Simulation summary

NbMoSi2C4 (P3m1), Sb(Si) center (site 1 of 2), 1/8 substitution by r2SCAN -> N(E) within ~0.4 eV of E_F 0.455 states/eV per atom
Sr3Pd (Cmcm), Ca substituting for Sr (14-fold site), 1 in 18 by HSE06 -> N(E) within ~0.4 eV of E_F 0.603 states/eV per atom
Ni2AuZn (P4/mmm), neutral Zn-on-Au antisite, 32-atom cell by PBEsol -> N(E) within ~0.4 eV of E_F 1.040 states/eV per atom, spin polarisation near the Fermi level -15.44 %, total spin magnetic moment of the cell 2.301 Bohr magnetons, largest atomic spin magnetic moment 0.163 Bohr magnetons
Y5BSe4 (I4/m) by PBEsol -> N(E) within ~0.4 eV of E_F 0.334 states/eV per atom
TiCu7Au2 (C2/m) by r2SCAN -> N(E) within ~0.4 eV of E_F 0.432 states/eV per atom
Ca2AuAg (Fm-3m), V(Ag)^× center, 32 atoms per supercell by MS0 -> N(E) within ~0.4 eV of E_F 0.606 states/eV per atom
ScSe (P63/mmc), V(Sc)^× center, 32 atoms per supercell by SG4 -> N(E) within ~0.4 eV of E_F 0.437 states/eV per atom
Sr2Ag4Zn3In (C222), Cu substituting for Zn (8-fold site), 1 in 9 by r2SCAN -> N(E) within ~0.4 eV of E_F 0.446 states/eV per atom
Sr2Zn5Ge3 (Cmm2), Li(Zn) center (next to 1 Ge and 4 Zn), 1/15 substitution by LDA -> N(E) within ~0.4 eV of E_F 0.274 states/eV per atom
Ba2CuZn3Sn4 (C222) by HSE12s -> N(E) within ~0.4 eV of E_F 0.281 states/eV per atom
Pt2B (P63/mmc), Li(Pt) center, dopant: Li, 25% by TM -> N(E) within ~0.4 eV of E_F 0.425 states/eV per atom
Y2Ru3CoSi4 (P-4m2), Co(Ru)^× center (site 3 of 3), 30 atoms per supercell by r2SCAN -> N(E) within ~0.4 eV of E_F 0.421 states/eV per atom